DFT results

* Nb5TiC3N3 (space group Cm): PET-OMat-S (machine-learned potential) formation energy -0.9 eV/atom
* InGaAl4N6 (indium gallium aluminum nitride) (space group Cm): revPBE (remark: doubtful: it includes the strain energy of another functional's geometry) formation energy -0.8 eV/atom
* Sb2Se3 (space group Pnma): r2SCAN+D3(BJ) (remark: doubtful: it includes the strain energy of another functional's geometry) formation energy -0.3 eV/atom [experiment: formation enthalpy -127.6 kJ/mol (orthorhombic, 298 K)]
* Fe5Co4Pt (space group P4/mmm): PET-OMat-S (machine-learned potential) formation energy -0.1 eV/atom
* ZrTaVSi6 (zirconium tantalum vanadium silicide) (space group P2): r2SCAN formation energy -0.4 eV/atom
* CoPtNi2Si4 (cobalt platinum nickel silicide) (space group P2_1/m): PBEsol formation energy -0.6 eV/atom
* Al6P4SbAs (space group Cm): LAK (remark: doubtful: it includes the strain energy of another functional's geometry) formation energy -0.6 eV/atom
* ordered Hf0.75Ti0.25Se2 (space group C2/m), two-dimensional crystal, 1L nanosheet: PET-MAD-S 1.6+D3(BJ) (machine-learned potential) formation energy -1.4 eV/atom